DFT results

compound; case; method; remark; result
As vacancy near the Al2O3/Ga-terminated GaAs(001) interface; 7.6 Å into the GaAs from interface 1, the upper cation-terminated (001) face of GaAs against Al2O3, at a site bonded to 4 Ga; hybrid DFT (HSE06); "one site in one model; this method missed its lab check"; "thermodynamic charge transition level ε(+1/-1) referenced to the GaAs valence band maximum 0.67 eV; E_c − E(+1/-1), GaAs 0.58 eV; ε(+1/-1) − E_VBM, a-Al2O3 3.40 eV; energy from the +1/-1 transition level up to the amorphous Al2O3 CBM 2.04 eV"
HfO2/GaAs(110) interface with a nearby arsenic vacancy; 5.0 Å into the GaAs from interface 1, the upper (110) face of GaAs against HfO2, at a site bonded to 4 Ga; hybrid DFT (HSE06); "one site in one model; the defect moves or rebonds away from this site; this method missed its lab check"; "thermodynamic charge transition level ε(-1/-3) referenced to the GaAs valence band maximum 0.98 eV; E_c − E(-1/-3), GaAs 0.27 eV; ε(-1/-3) − E_VBM, a-HfO2 4.41 eV; energy from the -1/-3 transition level up to the amorphous HfO2 CBM 1.15 eV"